According to DFT-PBEsol, CsRbNa2Se2 (space group P4mm, tetragonal) has a mean atomic volume of 31.6 Å³ per atom.
According to PBEsol+D3, Mg3Zn3Se5O (space group R32) has a mean atomic volume of 21.2 Å³ per atom.